DD-r2SCAN gives a vacancy–gallium defect pair (V_O–Ga_Hf) in ordered Hf0.5Zr0.5O2 (#7) (O position, neighbour shell 2 Hf + 1 Zr averaging 2.11 Å, spin moment 1 μB at q = 0, 0 μB at q = -1) (remark: one charge is never the lowest (negative U)) a ΔQ in the one-dimensional configuration coordinate diagram (0/-1) of 7.16 amu^½ Å and a maximum atomic displacement between charge states 0 and -1 of 0.81 Å.
HSE gives an oxygen dopant on an antimony site (O_Sb) in zinc-blende GaSb (#216) (total magnetic moment 0 μB for q = +1 and 1 μB for q = 0) (remark: one charge is never the lowest (negative U)) a ΔQ in the one-dimensional configuration coordinate diagram (+1/0) of 5.67 amu^½ Å and a maximum atomic displacement between charge states +1 and 0 of 0.61 Å.
r²SCAN gives a fluorine–hafnium defect pair (F_i–Hf_In) in monoclinic InGaZnO4 (#10) (ordered-cation cell, In site, coordination number 6 (O), d_avg = 2.19 Å, M = 1 μB (q = +1), M = 0 μB (q = 0), metastable at q = 0) a ΔQ in the one-dimensional configuration coordinate diagram (+1/0) of 3.63 amu^½ Å and a maximum atomic displacement between charge states +1 and 0 of 0.24 Å.
HSE predicts that a magnesium–magnesium defect pair (Mg_Si–Mg_Si) in 4H-SiC (one Si(h) and one Si(k) site, total magnetic moment 2 μB in charge state 0 and 3 μB in charge state -1, metastable configuration for charge 0) (remark: may be a broken-symmetry spin state; the spin is unsure) has a ΔQ in the one-dimensional configuration coordinate diagram (0/-1) of 0.73 amu^½ Å and a maximum atomic displacement between charge states 0 and -1 of 0.08 Å.
DD-r2SCAN gives a magnesium dopant on a tin site (Mg_Sn) in tetragonal rutile SnO2 (total magnetic moment 1 μB for q = -1 and 0 μB for q = -2) a ΔQ in the one-dimensional configuration coordinate diagram (-1/-2) of 3.10 amu^½ Å and a maximum atomic displacement between charge states -1 and -2 of 0.17 Å.
DD-r2SCAN gives a platinum dopant on a titanium site (Pt_Ti) in antiferrodistortive SrTiO3 (total magnetic moment 0 μB for q = 0 and 1 μB for q = -1) (remark: depends on the cell's size; may include a distortion of the host itself) a ΔQ in the one-dimensional configuration coordinate diagram (0/-1) of 3.20 amu^½ Å and a maximum atomic displacement between charge states 0 and -1 of 0.28 Å.
DD-r2SCAN predicts that a ruthenium dopant on a zinc site (Ru_Zn) in wurtzite ZnO (total magnetic moment 5 μB for q = +1 and 4 μB for q = 0) has a ΔQ in the one-dimensional configuration coordinate diagram (+1/0) of 1.60 amu^½ Å and a maximum atomic displacement between charge states +1 and 0 of 0.13 Å.
HSE predicts that a carbon dopant on an oxygen site (C_O) in monoclinic ZrO2 (3-coordinate O site, mean O–Zr bond length 2.09 Å, spin-only moments 2 μB (charge +2) and 1 μB (charge +1), charge +2 in a higher-lying local minimum) (remark: one charge is never the lowest (negative U)) has a ΔQ in the one-dimensional configuration coordinate diagram (+2/+1) of 2.15 amu^½ Å and a maximum atomic displacement between charge states +2 and +1 of 0.13 Å.
HSE predicts that Ga on Ge's site next to S on Ge's site in diamond-cubic Ge (Fd-3m) (net spin 0 μB at charge +1 and 1 μB at charge 0) (remark: depends on the cell's size) has a ΔQ in the one-dimensional configuration coordinate diagram (+1/0) of 1.31 amu^½ Å and a maximum atomic displacement between charge states +1 and 0 of 0.07 Å.
HISS predicts that an osmium dopant on a titanium site (Os_Ti) in rutile TiO2 (#136) (total magnetic moment 1 μB for q = +3 and 2 μB for q = +2) (remark: depends on the cell's size) has a ΔQ in the one-dimensional configuration coordinate diagram (+3/+2) of 1.65 amu^½ Å and a maximum atomic displacement between charge states +3 and +2 of 0.08 Å.
DD-r2SCAN predicts that Tc on Mg's site in MgO (Fm-3m) (net spin 3 μB at charge +2 and 2 μB at charge +1) has a ΔQ in the one-dimensional configuration coordinate diagram (+2/+1) of 1.07 amu^½ Å and a maximum atomic displacement between charge states +2 and +1 of 0.10 Å.
HSE predicts that an arsenic dopant on a gallium site (As_Ga) in monoclinic Ga2O3 (6-coordinate Ga site, mean Ga–O bond length 2.00 Å, spin-only moments 1 μB (charge +1) and 0 μB (charge 0), charge +1 in a higher-lying local minimum) (remark: one charge is never the lowest (negative U)) has a ΔQ in the one-dimensional configuration coordinate diagram (+1/0) of 2.45 amu^½ Å and a maximum atomic displacement between charge states +1 and 0 of 0.20 Å.
DD-r2SCAN predicts that a chromium dopant on a silicon site (Cr_Si) in sinoite (Si2N2O) (total magnetic moment 3 μB for q = -1 and 4 μB for q = -2) has a ΔQ in the one-dimensional configuration coordinate diagram (-1/-2) of 1.67 amu^½ Å and a maximum atomic displacement between charge states -1 and -2 of 0.18 Å.
r²SCAN gives a substitutional palladium atom (Pd_C) in cubic diamond (C) (total magnetic moment 0 μB for q = +2 and 1 μB for q = +1) a ΔQ in the one-dimensional configuration coordinate diagram (+2/+1) of 1.23 amu^½ Å and a maximum atomic displacement between charge states +2 and +1 of 0.11 Å.
HSE predicts that a cadmium dopant on an indium site (Cd_In) in bixbyite In2O3 (#206) (In site type: 6 × O at mean 2.19 Å, spin polarization 1 μB at q = 0 and 0 μB at q = -1) has a ΔQ in the one-dimensional configuration coordinate diagram (0/-1) of 1.51 amu^½ Å and a maximum atomic displacement between charge states 0 and -1 of 0.10 Å.
r²SCAN predicts that F on As's site in zinc-blende GaAs (F-43m) (net spin 0 μB at charge +2 and 1 μB at charge +1) (remark: one charge is never the lowest (negative U)) has a ΔQ in the one-dimensional configuration coordinate diagram (+2/+1) of 5.01 amu^½ Å and a maximum atomic displacement between charge states +2 and +1 of 0.53 Å.
HSE predicts that interstitial H near the Al2O3/GaAs(001) interface, the GaAs being As-terminated (8.8 Å into the GaAs from interface 1, the upper As-terminated (001) face of GaAs against Al2O3, bonded to 1 As + 1 Ga at charge +1, bonded to 1 Ga at charge -1) (remark: one site in one model; this method missed its lab check; includes rebonding) has a ΔQ = (Σ m_i ΔR_i²)^½ between charge states +1 and -1 of 10.1 amu^½ Å.
HSE predicts that an N vacancy near the interface of Si3N4 on GaN(1-100) (2.5 Å into the amorphous Si3N4 from interface 2, at a site bonded to 3 Si) (remark: one site in one model; not converged with the cell's size; this method missed its lab check; includes rebonding) has a ΔQ = (Σ m_i ΔR_i²)^½ between charge states +3 and +1 of 6.6 amu^½ Å.
HSE predicts that interstitial hydrogen (H_i) in cubic ZnS (total magnetic moment 1 μB for q = 0 and 0 μB for q = -1) (remark: one charge is never the lowest (negative U)) has a ΔQ in the one-dimensional configuration coordinate diagram (0/-1) of 5.73 amu^½ Å and a maximum atomic displacement between charge states 0 and -1 of 0.43 Å.
HSE predicts that a vacancy–silicon defect pair (V_O–Si_Hf) in monoclinic HfO2 (3-coordinate O site, mean O–Hf bond length 2.08 Å, spin-only moments 1 μB (charge +1) and 0 μB (charge 0), charge 0 in a higher-lying local minimum) (remark: one charge is never the lowest (negative U)) has a ΔQ in the one-dimensional configuration coordinate diagram (+1/0) of 3.78 amu^½ Å and a maximum atomic displacement between charge states +1 and 0 of 0.32 Å.
HSE gives F on O's site next to S on O's site in α-quartz SiO2 (P3221) (net spin 1 μB at charge 0 and 0 μB at charge -1, in a metastable form at charge 0) (remark: it has rearranged away from the named sites; one charge is never the lowest (negative U)) a ΔQ in the one-dimensional configuration coordinate diagram (0/-1) of 9.05 amu^½ Å and a maximum atomic displacement between charge states 0 and -1 of 0.73 Å.
HSE gives aluminum vacancy near the Al2O3/Al0.25Ga0.75N(0001) interface (0.8 Å deep in Al0.25Ga0.75N from interface 1, the Ga-polar (0001) face of Al0.25Ga0.75N in contact with Al2O3, coordinated by 3 N and 1 O) (remark: one site in one model; a metastable level; includes a wider rearrangement of the stack; not converged with the cell's size; a broken-symmetry spin state; this method missed its lab check; includes rebonding) a ΔQ = (Σ m_i ΔR_i²)^½ between charge states +1 and 0 of 18.7 amu^½ Å.
DD-r2SCAN gives a silicon–aluminum defect pair (Si_N–Al_Si) in β-Si3N4 (#176) (N site type: 3 × Si at mean 1.73 Å, spin polarization 1 μB at q = +1 and 0 μB at q = 0) (remark: one charge is never the lowest (negative U); the pair isn't bound at some charges) a ΔQ in the one-dimensional configuration coordinate diagram (+1/0) of 1.85 amu^½ Å and a maximum atomic displacement between charge states +1 and 0 of 0.27 Å.
HISS predicts that P on Si's site next to a vacancy of Si in zinc-blende SiGe (F-43m) (an ordered alloy, net spin 1 μB at charge 0 and 2 μB at charge -1) (remark: the spin is unsure; the same atoms are lower as another defect) has a ΔQ in the one-dimensional configuration coordinate diagram (0/-1) of 2.96 amu^½ Å and a maximum atomic displacement between charge states 0 and -1 of 0.30 Å.